Simulation summary

## gas-phase ligand-exchange reaction AlHCl₂ + SiH₄ → AlH₂Cl + SiH₃Cl
PBE0-D3(BJ)//ωB97X-D3(BJ) results
remark: not checked against measurements
reaction enthalpy ΔH_r (298 K): 70.2 kJ/mol

## the gas-phase reaction Hf(CH3)2Cp2 + cyclo[OSiH2OSiH2OSiH2OSiH2] → Hf(OSiH2OSiH2OSiH2OSiH2(cyclo[CHCHCHCHCH]))(CH3)2Cp, second reactant: a molecular model of a siloxane ring of four Si; surface modeled: silica
ωB97M-V//ωB97X-D3(BJ) results
remark: not checked against measurements
reaction enthalpy ΔH_r (298 K): 62.4 kJ/mol
Δ_rG(100 °C, 1 bar): 124.4 kJ/mol
Δ_rG(200 °C, 1 bar): 142.4 kJ/mol
Δ_rG(300 °C, 1 bar): 160.3 kJ/mol
Δ_rG(400 °C, 1 bar): 178.3 kJ/mol

## protonolysis reaction Nb(OH)₃F₂(g) + H₂O(g) → Nb(OH)₄F(g) + HF(g)
ωB97M-V//ωB97X-D3(BJ) results
remark: this method missed its lab check on transition metals' reaction enthalpies
reaction enthalpy ΔH_r (298 K): 36.7 kJ/mol
Δ_rG(100 °C, 1 bar): 42.8 kJ/mol
Δ_rG(200 °C, 1 bar): 44.1 kJ/mol
Δ_rG(300 °C, 1 bar): 45.3 kJ/mol
Δ_rG(400 °C, 1 bar): 46.3 kJ/mol

## protonolysis reaction Nb(CH₃O)₅(g) + HCl(g) → Nb(CH₃O)₄Cl(g) + CH₃OH(g)
PBE0-D3(BJ)//ωB97X-D3(BJ) results
remark: the same calculation in ωB97M-V missed its lab check on transition metals' reaction enthalpies
reaction enthalpy ΔH_r (298 K): -40.6 kJ/mol

## gas-phase oxidative-addition pathway from Ru(CO)₄ + GeH₄ to RuH(GeH₃)(CO)₄
PW6B95-D3(BJ)//ωB97X-D3(BJ) results
remark: the same calculation in ωB97M-V missed its lab check on transition metals' reaction enthalpies
reaction enthalpy ΔH_r (298 K): -134.7 kJ/mol

## gas-phase ligand-exchange reaction BCl(CH₃)₂ + Al(CH₃)₃ → B(CH₃)₃ + Al(CH₃)₂Cl
PBE0-D3(BJ)//ωB97X-D3(BJ) results
remark: not checked against measurements
reaction enthalpy ΔH_r (298 K): -75.5 kJ/mol

## the gas-phase oxidative addition Rh(MeCp) + GeH4 → RhH(GeH3)(MeCp)
r²SCAN-D4//ωB97X-D3(BJ) results
remark: the same calculation in ωB97M-V missed its lab check on transition metals' reaction enthalpies; a species has a lower, rearranged form; a species has a lower isomer
reaction enthalpy ΔH_r (298 K): -205.7 kJ/mol

## gas-phase ligand exchange In(CH3)3 + Al(N(CH3)2)3 → In(N(CH3)2)(CH3)2 + Al(N(CH3)2)2(CH3)
PW6B95-D3(BJ)//ωB97X-D3(BJ) results
remark: not checked against measurements
reaction enthalpy ΔH_r (298 K): 36.4 kJ/mol

## gas-phase abstraction Ni(Me-amd)2 + CH3 → Ni(CH3NC(CH2)NCH3)(Me-amd) + CH4, Me-amd: N,N'-dimethylacetamidinate
PW6B95-D3(BJ)//ωB97X-D3(BJ) results
remark: the same calculation in ωB97M-V missed its lab check on transition metals' reaction enthalpies
reaction enthalpy ΔH_r (298 K): -41.6 kJ/mol

## gas-phase oxidative-addition pathway from PtCl₂(CO) + PH₃ to PtH(PH₂)Cl₂(CO)
r²SCAN-D4//ωB97X-D3(BJ) results
remark: the same calculation in ωB97M-V missed its lab check on transition metals' reaction enthalpies; a species has a lower, rearranged form; the bond is only partly broken in the product
reaction enthalpy ΔH_r (298 K): -93.4 kJ/mol

## gas-phase ligand-exchange reaction Ir(CH₂CHCH₂)(CO)₃ + SiH₃N(CH₃)₂ → Ir(N(CH₃)₂)(CO)₃ + SiH₃CH₂CHCH₂
r²SCAN-D4//ωB97X-D3(BJ) results
remark: not checked against measurements
reaction enthalpy ΔH_r (298 K): 71.6 kJ/mol

## protonolysis reaction InF₃(g) + CH₃CH₂OH(g) → In(CH₃CH₂O)F₂(g) + HF(g)
PBE0-D3(BJ)//ωB97X-D3(BJ) results
reaction enthalpy ΔH_r (298 K): 15.2 kJ/mol

## gas-phase ligand-exchange reaction SnHCl₃ + AlH₃ → SnH₂Cl₂ + AlH₂Cl
PBE0-D3(BJ)//ωB97X-D3(BJ) results
remark: not checked against measurements
reaction enthalpy ΔH_r (298 K): -84.8 kJ/mol

## gas-phase ligand-exchange reaction Ga(C₂H₅)₂F + Zn(C₂H₅)₂ → Ga(C₂H₅)₃ + Zn(C₂H₅)F
ωB97M-V//ωB97X-D3(BJ) results
remark: not checked against measurements
reaction enthalpy ΔH_r (298 K): 13.6 kJ/mol
Δ_rG(100 °C, 1 bar): 17.3 kJ/mol
Δ_rG(200 °C, 1 bar): 18.3 kJ/mol
Δ_rG(300 °C, 1 bar): 19.2 kJ/mol
Δ_rG(400 °C, 1 bar): 20.2 kJ/mol

## gas-phase ligand-exchange reaction IrH₃F₃ + SiH₄ → IrH₄F₂ + SiH₃F
ωB97M-V//ωB97X-D3(BJ) results
remark: not checked against measurements; a species has a lower, rearranged form; strong spin-orbit coupling is left out; a species is a high-lying quartet, not what would really form
reaction enthalpy ΔH_r (298 K): -137.4 kJ/mol
Δ_rG(100 °C, 1 bar): -145.5 kJ/mol
Δ_rG(200 °C, 1 bar): -147.6 kJ/mol
Δ_rG(300 °C, 1 bar): -149.8 kJ/mol
Δ_rG(400 °C, 1 bar): -151.9 kJ/mol

## the gas-phase silylation RuF5 + SiH2Cl2 → Ru(SiHCl2)F4 + HF
PW6B95-D3(BJ)//ωB97X-D3(BJ) results
remark: not checked against measurements; a species has a lower, rearranged form
reaction enthalpy ΔH_r (298 K): -168.5 kJ/mol